{"compound": "ordered Hg0.4Zn0.6S0.2Te0.8", "space_group": "R3m, no. 160", "method": "HISS", "calculated band gap [eV]": 0.82}
{"compound": "BaO4Y2", "space_group": "Fd-3m, no. 227", "system": "+2.25% biaxial strain in (110), no Poisson relaxation", "method": "OFR2", "calculated band gap [eV]": 3.23}
{"compound": "Al4GaInP6", "space_group": "P3m1, no. 156", "system": "-3% (0001) biaxial strain", "method": "GLLB-SC", "calculated band gap [eV]": 1.45}
{"compound": "Ag2MnSnTe4", "space_group": "I-42m, no. 121", "method": "r2SCAN", "calculated band gap [eV]": 0.00}
{"compound": "LiO2", "space_group": "Immm, no. 71", "method": "HSE06", "remark": "doubtful", "calculated band gap [eV]": 0.94}
{"compound": "Se5SnSr4", "space_group": "R-3m, no. 166", "method": "PBEsol0", "calculated band gap [eV]": 2.69}
{"compound": "Ta2AlCo5", "space_group": "C222", "system": "+1.2% uniaxial strain along [100]", "method": "OFR2", "calculated band gap [eV]": 0.00}
{"compound": "Fe3Ge2Pb", "space_group": "P-6m2, no. 187", "method": "HSE06", "calculated band gap [eV]": 0.00}
{"compound": "C2Cs2Pt", "space_group": "P-3m1, no. 164", "method": "HSE06", "calculated band gap [eV]": 2.00}
{"compound": "AlAsGa3N3", "space_group": "Pm, no. 6", "system": "-1.2% (001) biaxial strain", "method": "LAK", "calculated band gap [eV]": 0.00}
{"compound": "GaB4As3PSb", "space_group": "P1", "method": "B1WC", "calculated band gap [eV]": 1.66}
{"compound": "BeCdGeTe4", "space_group": "I-4, no. 82", "method": "r²SCAN0", "calculated band gap [eV]": 2.02}
{"compound": "CaGe2YZn2", "space_group": "P-3m1, no. 164", "method": "HSEsol", "calculated band gap [eV]": 0.00}
{"compound": "BiEr2Te", "space_group": "R-3m, no. 166", "method": "PBEsol", "calculated band gap [eV]": 0.00}
{"compound": "In3GaAlN5", "space_group": "Cm", "system": "at 4 GPa", "method": "r2SCAN", "calculated band gap [eV]": 0.88}
{"compound": "Al3C", "space_group": "R-3m", "method": "HSE06", "calculated band gap [eV]": 0.00}
{"compound": "Hf2MoSe8Zr", "space_group": "C2/m, no. 12", "method": "HISS", "remark": "not the ground state", "calculated band gap [eV]": 0.00}
{"compound": "Al2BaSe6Si", "space_group": "P1, no. 1", "system": "-1.2% (010) biaxial strain", "method": "evGW0@PBEsol", "calculated band gap [eV]": 3.53}
{"compound": "CuGaPPd4", "space_group": "P4/mmm, no. 123", "method": "HSE06", "calculated band gap [eV]": 0.00}
{"compound": "fluorite-type PtSn2", "system": "+2.4% biaxial strain in (110), no Poisson relaxation", "method": "PBEsol", "calculated band gap [eV]": 0.00}
{"compound": "ordered Mg0.25Cd0.25Zn0.5Se", "space_group": "Amm2, no. 38", "method": "PBEsol", "calculated band gap [eV]": 1.13}
{"compound": "hexagonal WSi2", "space_group": "P6222", "method": "HISS", "calculated band gap [eV]": 0.51, "observed": "WSi2 (hexagonal, P6222): band gap 0.4 eV (film, resistivity vs temperature)"}
{"compound": "Sn3Pb2Si3", "space_group": "Amm2", "method": "HSE06", "calculated band gap [eV]": 0.00}
{"compound": "Sn2SiS2Se4", "space_group": "P3m1", "method": "optB88-vdW", "calculated band gap [eV]": 0.15}
{"compound": "As2BaN", "space_group": "C2/m, no. 12", "method": "revTPSS", "calculated band gap [eV]": 0.00}
{"compound": "ordered Cd0.25Mg0.75Se", "space_group": "R-3m, no. 166", "method": "DD-RSH-CAM", "calculated band gap [eV]": 2.21}
{"compound": "zinc-blende BeSe", "space_group": "F-43m, no. 216", "method": "DSH", "calculated band gap [eV]": 3.97, "observed": "band gap 4.0 eV"}
{"compound": "HfMgN2", "space_group": "I4_1/amd, no. 141", "method": "HSE12s", "calculated band gap [eV]": 1.86}
{"compound": "ordered In0.5Ga0.25Al0.25Sb", "space_group": "Pm, no. 6", "method": "optB88-vdW", "calculated band gap [eV]": 0.00}
{"compound": "PbSnTe2", "space_group": "R-3m, no. 166", "method": "HISS", "calculated band gap [eV]": 0.81}
{"compound": "LaO4Ta", "space_group": "I4_1/amd, no. 141", "method": "HSE06", "calculated band gap [eV]": 6.05}
{"compound": "Cu3Al", "space_group": "P63/mmc", "method": "LDA (VWN)", "calculated band gap [eV]": 0.00}